Simulation summary

- monoclinic hafnium dioxide (#14): PW91 (remark: doubtful: it includes the strain energy of another functional's geometry) energy relative to the fluorite structure -89.58 meV/atom
- ZrO2 (P42/nmc): LDA (remark: doubtful: it includes the strain energy of another functional's geometry) energy relative to the fluorite structure -14.51 meV/atom